First-principles data

SevenNet-0 (machine-learned potential) predicts that rhombohedral Al₃Ga₂N₃P₂ (space group R3m, No. 160) has an isotropic shear modulus μ (Hill approximation) of 33.07 GPa, a Young's modulus (Voigt–Reuss–Hill average) of 87.76 GPa, a second-order elastic constant C11 of 112.6 GPa, a second-order elastic constant C12 of 42.40 GPa, a second-order elastic constant C13 of 73.06 GPa and a second-order elastic constant C33 of 222.5 GPa.
MACE-MPA-0 (machine-learned potential) predicts that tetragonal titanyl fluoride (space group P4/mmm, No. 123) has an isotropic shear modulus μ (Hill approximation) of 75.56 GPa, a Young's modulus (Voigt–Reuss–Hill average) of 190.5 GPa, a second-order elastic constant C11 of 274.2 GPa, a second-order elastic constant C12 of 51.46 GPa, a second-order elastic constant C13 of 19.06 GPa and a second-order elastic constant C33 of 494.9 GPa.
MACE-MPA-0 (machine-learned potential) predicts that hexagonal Al₃NiPdPtZr₃ (space group P6̄2c, No. 190) has an isotropic shear modulus μ (Hill approximation) of 41.12 GPa, a Young's modulus (Voigt–Reuss–Hill average) of 111.9 GPa, a highest zone-center phonon frequency of the computed cell of 316.4 cm-1, an energy difference ΔE with respect to the P6̄ ordered configuration of 0.009 meV atom⁻¹, a Poisson's ratio (Voigt–Reuss–Hill average) of 0.361 and a speed of sound (longitudinal, polycrystalline) of 4.975 km s⁻¹.
SevenNet-l3i5 (machine-learned potential) predicts that tetragonal Cu₂AgSbSe₄ (space group I4̄2m, No. 121) has an isotropic shear modulus μ (Hill approximation) of 13.37 GPa, a Young's modulus (Voigt–Reuss–Hill average) of 36.98 GPa, a second-order elastic constant C11 of 65.24 GPa, a second-order elastic constant C12 of 48.04 GPa, a second-order elastic constant C13 of 46.69 GPa and a second-order elastic constant C33 of 62.41 GPa.
PET-OMat-S (machine-learned potential) gives tetragonal SnCu₅Si (space group P4/mmm, No. 123) an isotropic shear modulus μ (Hill approximation) of 34.91 GPa, a Young's modulus (Voigt–Reuss–Hill average) of 94.90 GPa, a second-order elastic constant C11 of 179.5 GPa, a second-order elastic constant C12 of 61.47 GPa, a second-order elastic constant C13 of 94.01 GPa and a second-order elastic constant C33 of 154.8 GPa.
GGA-PBEsol gives BaLiBi (space group P63/mmc) an isotropic shear modulus μ (Hill approximation) of 22.98 GPa, a Young's modulus (Voigt–Reuss–Hill average) of 54.84 GPa, a second-order elastic constant C11 of 66.61 GPa, a second-order elastic constant C12 of 12.08 GPa and a second-order elastic constant C13 of 19.16 GPa.
MACE-MPA-0 (machine-learned potential) gives In3GaP2Sb2 (space group Amm2) an isotropic shear modulus μ (Hill approximation) of 21.21 GPa, a Young's modulus (Voigt–Reuss–Hill average) of 55.77 GPa, a Poisson's ratio (Voigt–Reuss–Hill average) of 0.315, a calculated Vickers hardness (empirical relation) of 3.203 GPa, a speed of sound (longitudinal, polycrystalline) of 3.949 km s⁻¹ and a transverse elastic wave velocity in the polycrystal of 2.053 km s⁻¹.
PET-OMat-S (machine-learned potential) gives trigonal PtNi₂ (space group P3̄m1, No. 164) an isotropic shear modulus μ (Hill approximation) of 94.66 GPa, a Young's modulus (Voigt–Reuss–Hill average) of 247.6 GPa, a second-order elastic constant C11 of 367.9 GPa, a second-order elastic constant C12 of 161.1 GPa, a second-order elastic constant C13 of 128.3 GPa and a second-order elastic constant C33 of 362.2 GPa.
GGA-PBEsol predicts that trigonal HgCdSSe (space group P3m1, No. 156) has an isotropic shear modulus μ (Hill approximation) of 14.99 GPa, a Young's modulus (Voigt–Reuss–Hill average) of 41.25 GPa, a second-order elastic constant C11 of 76.91 GPa, a second-order elastic constant C12 of 48.15 GPa, a second-order elastic constant C13 of 39.95 GPa and a second-order elastic constant C33 of 88.60 GPa.
MACE-MPA-0 (machine-learned potential) gives NbCu3 (space group Pm-3m) (on the lattice of NbRu3) an isotropic shear modulus μ (Hill approximation) of 22.45 GPa, a Young's modulus (Voigt–Reuss–Hill average) of 62.91 GPa, a second-order elastic constant C11 of 117.7 GPa, a second-order elastic constant C12 of 99.97 GPa, a second-order elastic constant C44 of 41.00 GPa and a Poisson's ratio (Voigt–Reuss–Hill average) of 0.401.
PET-MAD-S 1.6 (machine-learned potential) predicts that cubic GaHgIr₂ (space group Fm3̄m, No. 225) has an isotropic shear modulus μ (Hill approximation) of 9.70 GPa, a Young's modulus (Voigt–Reuss–Hill average) of 28.64 GPa, a second-order elastic constant C11 of 233.7 GPa, a second-order elastic constant C12 of 180.3 GPa, a second-order elastic constant C44 of 4.14 GPa and a Poisson's ratio (Voigt–Reuss–Hill average) of 0.476.
GGA-PBEsol gives cubic PdCs₂F₆ (space group Fm3̄m, No. 225) (same cell size and shape as Fr₂PdF₆) an isotropic shear modulus μ (Hill approximation) of 6.31 GPa, a Young's modulus (Voigt–Reuss–Hill average) of 16.20 GPa, a second-order elastic constant C11 of 21.48 GPa, a second-order elastic constant C12 of 7.96 GPa and a second-order elastic constant C44 of 6.03 GPa.
PET-OMat-S (machine-learned potential) predicts that tetragonal GaCdAg₆ (space group P4/mmm, No. 123) has an isotropic shear modulus μ (Hill approximation) of 17.77 GPa, a Young's modulus (Voigt–Reuss–Hill average) of 49.56 GPa, a second-order elastic constant C11 of 86.04 GPa, a second-order elastic constant C12 of 74.91 GPa, a second-order elastic constant C13 of 72.96 GPa and a second-order elastic constant C33 of 89.98 GPa.
r2SCAN meta-GGA predicts that tetragonal In₃PAs₂ (space group I4̄m2, No. 119) has an isotropic shear modulus μ (Hill approximation) of 30.76 GPa, a Young's modulus (Voigt–Reuss–Hill average) of 79.01 GPa, a second-order elastic constant C11 of 109.0 GPa, a second-order elastic constant C12 of 26.59 GPa and a second-order elastic constant C13 of 47.75 GPa.
GGA-PBEsol gives monoclinic ScYLi₂S₄ (space group P2/m, No. 10) (same cell size and shape as Li₂YScSe₄) an isotropic shear modulus μ (Hill approximation) of 19.86 GPa, a Young's modulus (Voigt–Reuss–Hill average) of 48.84 GPa, a Poisson's ratio (Voigt–Reuss–Hill average) of 0.230, a speed of sound (longitudinal, polycrystalline) of 4.564 km s⁻¹ and a transverse elastic wave velocity in the polycrystal of 2.704 km s⁻¹.
MACE-MPA-0 (machine-learned potential) gives tetragonal SnCo₂Mg (space group P4/mmm, No. 123) an isotropic shear modulus μ (Hill approximation) of 62.59 GPa, a Young's modulus (Voigt–Reuss–Hill average) of 158.1 GPa, a second-order elastic constant C11 of 211.4 GPa, a second-order elastic constant C12 of 52.08 GPa, a second-order elastic constant C13 of 82.93 GPa and a second-order elastic constant C33 of 146.8 GPa.